Simulation summary

| Crystal | Symmetry | Case | Functional | E_inv (r2SCAN, negative for inverted bands) [eV] |
|---|---|---|---|---|
| Ga1 Ni6 Sn1 | #123 | spins: c | r2SCAN with spin-orbit coupling | -0.36 |
| GeV4Te4S4 | F-43m | spins: c | r2SCAN with spin-orbit coupling | 0.11 |